First-principles data

Compound	Space group	Case	Method	Remark	Result
gas-phase reaction NbH5 + H2O → NbH4(OH) + H2	-	-	ωB97M-V	not checked against measurements; the reactants first form a complex; the barrier from the reactants' complex may be much higher	ΔH^‡ at 298 K for one step, referenced to isolated reactants -62.0 kJ/mol; G_TS − ΣG(separated reactants) at 298 K and 1 bar, one step -18 kJ/mol; G_TS − ΣG(separated reactants) at 500 K and 1 bar, one step 12 kJ/mol; G_TS − ΣG(separated reactants) at 700 K and 1 bar, one step 42 kJ/mol; entropy of activation at 298 K and 1 bar (elementary step, from separated reactants) -147 J/(mol K)
low-density non-crystalline InGaZnO4 (mass density 5.53 g/cm³)	-	O atom (of a hydroxyl; neighbours Ga at 1.88 Å (which has 4 O), In at 2.18 Å (5 O); H at 0.988 Å; 0.99 Å from the defect) at interstitial H (charge +1; as a hydroxyl; nearest metals Ga at 2.3 Å, In at 2.8 Å, In at 2.9 Å, In at 3.2 Å and In at 3.3 Å)	LAK ΔSCF on r²SCAN geometries	a learned potential made the glass; without the cell's charged background, about 0.2 eV higher per unit of positive charge	O 1s BE shift vs. mean O BE of the defect-free film 1.47 eV
gas-phase reaction [ZnMe(NEtMe)]2 → 2 ZnMe(NEtMe)	-	-	PBE0-D3(BJ)	not checked against measurements	ΔH_298K of dissociation 126.7 kJ/mol; entropy change of the reaction at 298 K and 1 bar 197 J/(mol K)
the gas-phase dissociative electron attachment e⁻ + GeBr3I → GeBr2I⁻ + Br	-	-	PBE0-D3(BJ)//ωB97X-D3(BJ)	not checked against measurements	thermochemical threshold E_th(0 K) -0.74 eV
2H-molybdenum(IV) selenide	P6_3/mmc	germanium-for-molybdenum substitution, dopant-favourable growth limit, (Δμ_Ge, Δμ_Mo) = (-0.07, -1.44) eV with respect to the elements	r²SCAN+rVV10 with HSE06 band edges	the defect may not keep this charge in a larger cell; not checked against measurements	formation energy (charge +2, Fermi level at VBM) 3.44 eV
Ru–ligand bond scission in Ru(CH3NC(CH3)NCH2)* forming Ru* and CH3NC(CH3)NCH2* on RuAl(100) with Al termination	-	-	harmonic transition-state theory on r²SCAN+rVV10//rev-vdW-DF2	the same calculation in rev-vdW-DF2 missed its lab check on barriers	log10 of the forward rate constant in s⁻¹ at 200 °C -3.6; log10 of the forward rate constant in s⁻¹ at 300 °C -0.6; log10 of the forward rate constant in s⁻¹ at 400 °C 1.5; log10 of the site-normalized backward rate constant in s⁻¹ at unit coverages, 300 °C 2.2
asymmetric 43.2° grain boundary (5 -8 4)/(-10 -2 1) (Σ35) in bcc W	-	-	r2SCAN meta-GGA	-	excess volume per unit area 0.27 angstrom; closest W-W approach 2.47 angstrom
two-atom system of uncharged Ru and Rh in free space	-	lowest electronic state obtained, classical binary collision, repulsive part of the potential only, energy in the centre-of-mass frame	scalar-relativistic CCSD(T)	not checked against measurements; less sure, as one determinant describes the pair poorly	momentum-transfer cross section at 100 eV 4.46 Å²; momentum-transfer cross section at 300 eV 3.02 Å²; momentum-transfer cross section at 1000 eV 1.80 Å²; momentum-transfer cross section at 3000 eV 0.982 Å²
reactant complex of the gas-phase reaction Zr(N(CH3)2)4 + SiH3OH → Zr(N(CH3)2)3(OSiH3) + HN(CH3)2	-	singlet; second reactant: a molecular model of a lone silanol, in its smallest model; surface modeled: silica	PW6B95-D3(BJ)//ωB97X-D3(BJ)	not checked against measurements	ΔH_298 with respect to the isolated reactants -69.9 kJ/mol
Si-N bond-breaking reaction of the SiON model cluster Si(NHSiH3)(OSiH3)(OH)-NHSiH3 by acid hydrolysis with H3O⁺ as the aqueous etchant	-	with 3 extra explicit water molecules and 1 M etchant, via an associative route	r²SCAN-D4/SMD//B3LYP-D4	this method missed its lab check	ΔG_PC relative to isolated reactants (T = 25 °C) -28.7 kJ/mol
bare (-111) surface of monoclinic ZrO2	-	Mo atom (bonded to 2 O and 2 Cl, and to 2 O of the surface) of intact adsorbed MoO2Cl2, coverage 0.75 × 10¹⁴ cm⁻²	r²SCAN+rVV10	at best metastable, as a reacted form is lower	min. Mo-O bond distance 1.67 angstrom; longest Mo-O bond distance 1.77 angstrom; min. Mo-Cl bond distance 2.48 angstrom; longest Mo-Cl bond distance 2.54 angstrom; d_min(Mo_ads–O_surf) 1.86 angstrom; distance from Mo to the farthest surface O atom bonded to it 2.41 angstrom
the reaction CH3CH(CH3)NC(CH3)N* + O* → CH3C(CH3)NC(CH3)N* + OH* on Cu(111)	-	-	harmonic transition-state theory on r²SCAN+rVV10//rev-vdW-DF2	the same calculation in rev-vdW-DF2 missed its lab check on barriers	base-10 logarithm of the per-site forward rate constant in s⁻¹ at 200 °C and unit coverages 2.9; base-10 logarithm of the per-site forward rate constant in s⁻¹ at 300 °C and unit coverages 4.7; base-10 logarithm of the per-site forward rate constant in s⁻¹ at 400 °C and unit coverages 5.9; log10 of the site-normalized backward rate constant in s⁻¹ at unit coverages, 300 °C 2.0
the Ir2Si-terminated MnP-type IrSi(101) / 4 atomic planes of hcp Ru(0001) / Ir2Si-terminated MnP-type IrSi(101) junction	-	listed from the bottom up, matched at 3:12:3 surface cells, strained by up to 2.8%, close-packed rows parallel, the two leads aligned	r2SCAN meta-GGA	an idealized interface; a lower structure may exist	sum of net atomic Bader charges in the bottom IrSi per unit area 0.3 e/nm²; Bader charge transfer per unit area, Ru (positive when the Ru donates electrons) -0.6 e/nm²; Bader net charge per unit area, upper IrSi 0.3 e/nm²
Si(100)-2×1 saturated with one OH and one H per dimer (OH groups aligned on one side of the row)	-	cell's unreacted O-H bonds (3, held in place) around the step O-H* + SiMe3(NMe2) → O-SiMe3* + HNMe2, 1.2 nm² supercell	PBEsol Born charges	not checked against measurements; rough, from few k-points	total infrared stretching intensity before the reaction step, polarised perpendicular to the surface 52 km/mol
the gas-phase reaction V(NtBu)H3 → V(NtBu)H2 + H	-	-	a collision-limit estimate on ωB97M(2)//PBE0-D3(BJ)	not checked against measurements	log10 of an upper bound on the high-pressure rate constant in s⁻¹ at 200 °C -10.6; log10 of an upper bound on the high-pressure rate constant in s⁻¹ at 300 °C -5.8; log10 of an upper bound on the high-pressure rate constant in s⁻¹ at 400 °C -2.3
two-atom system of uncharged N and V in free space	-	lowest electronic state obtained, classical binary collision, repulsive part of the potential only, energy in the centre-of-mass frame	scalar-relativistic LDA	not checked against measurements	momentum-transfer cross section at 100 eV 1.86 Å²; momentum-transfer cross section at 300 eV 1.13 Å²; momentum-transfer cross section at 1000 eV 0.527 Å²; momentum-transfer cross section at 3000 eV 0.214 Å²
cubic rocksalt (B1) ZnO with 8.33% magnesium substitution on the cation sublattice	-	zero external stress, random alloy modelled by one Zn44Mg4O48 SQS	GGA-PBEsol	not checked against measurements	cell parameter a 4.260 angstrom
substitutional silicon at the Hf site in the 180° polarization domain wall lying on (110) in Pca2_1 HfO2	-	with the tetragonal pattern reversed and the polar layers in register, charge 0, defect at (0, 0, 0) of the non-polar parent's cell, one defect per 73 Å² of wall	r²SCAN on r²SCAN+rVV10 geometries	not checked against measurements	absolute difference in defect energy between the two domains 0.001 eV
slab model of the orthorhombic Pca21 HfO2 (101) surface (free-standing, 8 cation layers)	-	polar c axis, 36 Å² surface cell with 1 H2O adsorbed per face and 1 H⁺ moved from the P+ face to the P− face	r²SCAN+rVV10	not checked against measurements	surface formation energy (mean of both faces, relative to the crystal and free H2O at 0 K) 1.11 J m-2; E_form from bulk monoclinic P21/c and free molecular H2O at 0 K 361.3 meV per cation; E_rel of the parent crystal (reference: bulk monoclinic P21/c) 44.8 meV per cation; E_ads(H2O) per cell vs. the bare slab (negative = favourable) -5.702 eV
amorphous mixed oxide of indium, gallium and zinc in the atomic proportions 5:1:3	-	In atom (bonded to 6 O; 3.79 Å from the defect) at an O vacancy (charge +2; the missing O was bonded to 3 In and 1 Zn; nearest metals In at 2.3 Å, In at 2.7 Å, Zn at 2.7 Å, In at 2.8 Å and In at 3.4 Å)	r2SCAN meta-GGA	such values missed their lab check, which had only other elements; a learned potential made the glass; includes a lasting rearrangement of the glass; the sign means little, as η is near 1	¹¹⁵In quadrupole coupling C_Q (eQV_zz/h) 76 MHz; asymmetry parameter of the nuclear quadrupole interaction 0.93
Mo(110) (clean surface)	-	reaction MoCp2H2 → MoH(C5H5)2* + H* (MoCp2H2 = bis(cyclopentadienyl)dihydridomolybdenum) at a full inhibitor layer of aniline (bound by aniline → C6H6N* + ½ H2; 2.6 per nm²), 1.54 nm² surface unit cell	optB88-vdW//r²SCAN+rVV10	not checked against measurements; a spectator ligand has slipped on or left its metal; from a constrained structure, not a true saddle; the inhibitors move aside, over an unknown barrier	saddle-point energy relative to the isolated reactants 2.44 eV; reaction barrier from the adsorbed state 3.29 eV; shift of the transition-state energy by the inhibitor, inhibited less uninhibited surface, each at its best site 5.19 eV
Ir(111) surface with a 1/4 ML (2×2) oxygen overlayer in fcc hollow sites	-	Ir atom (bonded to H and 9 C) of intact adsorbed (1,3-cyclohexadiene)(methylcyclopentadienyl)iridium, coverage 0.98 × 10¹⁴ cm⁻²	r²SCAN on r²SCAN+rVV10 geometries	-	Bader effective charge of iridium in the ground state 0.54 e; q_Bader(Ir) with the core hole (hole charge included) 0.42 e; core-hole-induced increase in the adsorbate's Bader electron count (overestimates CT) 0.58
wurtzite-type AlN with boron substituted on 8.33% of the cation sites	-	(0001) film, equibiaxial strain -1%, one SQS realization (Al44B4N48), single polarization domain	r2SCAN meta-GGA	not checked against measurements	elastic tensor component C11 444 GPa; elastic tensor component C12 157 GPa; elastic tensor component C13 112 GPa; elastic tensor component C33 420 GPa; elastic tensor component C44 125 GPa
hydroxylated MgO(111) surface with 13.1 bridging OH groups per nm²	-	Cl atom (in ClMoO2; bonded to Mo; accepting an H bond from O) of the adsorbed product of the step O-H* + MoO2Cl2 → O-MoO2Cl* + HCl, coverage 1.09 × 10¹⁴ cm⁻²	PBEsol ΔSCF on r²SCAN+rVV10 geometries	its lab check passed, but had no case like this; the product may have lower forms	Cl 2p3/2 core ionization energy (relative to the vacuum level of the surface with no adsorbate, calibrated using one experimental peak) 201.46 eV
zincblende indium(III) phosphide	-	magnesium-for-indium substitution, charge -1, atom: P with 1 Mg at 2.51 Å and 3 In at 2.53 Å, 2.5 Å from the defect	r²SCAN ΔSCF	such values missed their lab check, which had only other elements; one k-point can split like atoms by about 0.3 eV	P 2p core-level binding energy shift from the defect-free crystal -0.59 eV; initial-state P 2p binding-energy shift with respect to the pristine crystal -0.69 eV; ΔE_B(P 2p) due to final-state effects (vs. the pristine host) 0.10 eV
an O vacancy near the interface of amorphous Al2O3 on bixbyite In2O3(001)	-	4.7 Å into the bixbyite In2O3 from interface 1	TASK	one site in one model; the same calculation in HSE06 missed its lab check	E(+2/+1) − E_V in bixbyite In2O3 2.10 eV; E(+1/0) − E_V in bixbyite In2O3 2.22 eV
4H-carborundum	P6_3mc	palladium-for-carbon substitution, Wyckoff 2b site, 4-fold coordinated by Si, mean neighbour distance 1.88 Å	HSE06 hybrid DFT	-	maximum stable charge state 2 e
otherwise hydrogen-covered silicon (111) surface	-	reaction Cl* + H* → HCl(g) (recombinative desorption) at two neighbouring top atoms (Si-Cl and Ge-H), surface cell area 1.15 nm²	r²SCAN+rVV10	not checked against measurements; a state with two lone dangling bonds may have a lower, spin-polarized form	E_rxn to fully separated products 2.93 eV; ΔE_r to the adsorbed product state, prior to desorption 2.67 eV; desorption energy of the gaseous product 0.26 eV
complexation equilibrium [SbF4(H2O)]⁻(aq) + F⁻(aq) ⇌ [SbF5]²⁻(aq) + H2O	-	-	DLPNO-CCSD(T)/CBS//B3LYP-D4 plus ωB97M-V/SMD solvation with no outer waters	the same calculation in ωB97M-V/SMD missed its lab check; the method's mean absolute error on like measurements is 9.5 log units	log₁₀ K_bind (25 °C) 8.4
gas-phase ion-pair formation e⁻ + Mo(NtBu)2H → Mo(NtBu)2⁺ + H⁻ + e⁻	-	-	PBE0-D3(BJ)//ωB97X-D3(BJ)	not checked against measurements	thermochemical threshold E_th(0 K) 8.58 eV
Σ17(530)[001] STGB in fcc Ag	-	-	r2SCAN meta-GGA	this method missed its lab check	grain-boundary energy γ_GB 0.537 J m-2; excess volume per unit area 0.31 angstrom
SiBrI2* → SiI2* + Br* on the Si-terminated (10-11) surface of hexagonal MoSi2	-	-	r²SCAN+rVV10//rev-vdW-DF2	not checked against measurements; the surface itself rearranges	reaction energy E_rxn, non-interacting separate adsorbates -0.89 eV